First-principles data

* TaNbO5 (Pmm2), +5.4% shear strain between [010] and [100]: PET-MAD-S 1.6+D3(BJ) (machine-learned potential) energy relative to the unstrained cell 2.363 meV/atom, shear stress 1.059 GPa
* hafnium platinum selenide (HfPtSe₄) (P2/m), (100)-plane biaxial strain: -1%: PET-OMat-S+D3(BJ) (machine-learned potential) energy relative to the unstrained cell 1.466 meV/atom, mean in-plane stress, positive in tension -1.078 GPa
* beryllium magnesium oxide (Be₃MgO₄) (I4̄2m), (100)-plane biaxial strain: -1.5%: MACE-MPA-0 (machine-learned potential) energy relative to the unstrained cell 2.917 meV/atom, mean in-plane stress, positive in tension -3.865 GPa
* magnesium chloride (MgCl₂) (P4₂/mnm), (001)-plane biaxial strain: -2%: MACE-MPA-0 (machine-learned potential) energy relative to the unstrained cell 3.208 meV/atom, mean in-plane stress, positive in tension -1.186 GPa
* SnGe₃O₈ (P2), uniaxial [001] strain of +2%: rigid-ion Morse (force field) energy relative to the unstrained cell 4.293 meV/atom, uniaxial stress, positive in tension 6.854 GPa
* barium copper tin selenide (BaCu₂SnSe₄) (Ama2), (100) plane strained biaxially by -2.4%, remaining dimensions unchanged: PBE energy relative to the unstrained cell 7.917 meV/atom
* indium aluminum nitride (InAlN₂) (P3m1), uniaxial [0001] strain of +1%: PBE energy relative to the unstrained cell 1.085 meV/atom, uniaxial stress, positive in tension 2.766 GPa
* Sn₃Si₄Ge₇ (R3m), (0001)-plane biaxial strain: -1.6%: PET-MAD-S 1.6 (machine-learned potential) energy relative to the unstrained cell 5.605 meV/atom, mean in-plane stress, positive in tension -2.320 GPa